Calculated properties

Sc<sub>2</sub>AlN<sub>3</sub> (Cm) by MACE-MPA-0 (machine-learned potential) -> frequency of the lowest Γ-point optical mode (negative values denote imaginary frequencies) 132.6 1/cm
barium aluminum tantalate (Ba<sub>2</sub>AlTaO<sub>6</sub>) (P4/mmm) by GGA-PBE -> frequency of the lowest Γ-point optical mode (negative values denote imaginary frequencies) 98.25 1/cm, mean clamped-ion dielectric constant 4.898, long-wavelength refractive index n<sub>∞</sub> averaged over polarisation directions 2.213
CdHgSSe (R3m), (0001) biaxial strain, ε = -1% by PET-MAD-S 1.6 (machine-learned potential) -> frequency of the lowest Γ-point optical mode (negative values denote imaginary frequencies) 26.56 1/cm
Cu4ICl3 (P-43m), -2% biaxial strain in the (111) plane by MACE-MPA-0 (machine-learned potential) -> frequency of the lowest Γ-point optical mode (negative values denote imaginary frequencies) 40.09 1/cm
PtPdSi (F-43m) by GGA-PBE -> frequency of the lowest Γ-point optical mode (negative values denote imaginary frequencies) 170.8 1/cm
wurtzite indium mononitride (P6<sub>3</sub>mc), uniaxial strain ∥ [0001]: +3% by PBEsol+D3(BJ) -> frequency of the lowest Γ-point optical mode (negative values denote imaginary frequencies) 81.43 1/cm
ordered Hf<sub>0.5</sub>Zr<sub>0.5</sub>O<sub>2</sub> (P-4m2), (001) biaxial strain, ε = +2% by GGA-PBEsol (remark: doubtful) -> frequency of the lowest Γ-point optical mode (negative values denote imaginary frequencies) 22.58 1/cm
In<sub>2</sub>GaP<sub>2</sub>Sb (Imm2) by r2SCAN meta-GGA -> frequency of the lowest Γ-point optical mode (negative values denote imaginary frequencies) 68.55 1/cm
MnFePdNi<sub>9</sub> (P4mm) by PET-OMat-S (machine-learned potential) -> frequency of the lowest Γ-point optical mode (negative values denote imaginary frequencies) 102.1 1/cm
Si5Ge3 (P-43m), -0.75% uniaxial strain along [110] by GGA-PBEsol -> frequency of the lowest Γ-point optical mode (negative values denote imaginary frequencies) 91.63 1/cm
Sn2Si (P3m1) by r2SCAN meta-GGA -> frequency of the lowest Γ-point optical mode (negative values denote imaginary frequencies) 38.62 1/cm
osbornite (titanium(III) nitride), sheared by +4.5% between the [001] and [110] axes by r2SCAN meta-GGA -> frequency of the lowest Γ-point optical mode (negative values denote imaginary frequencies) 513.5 1/cm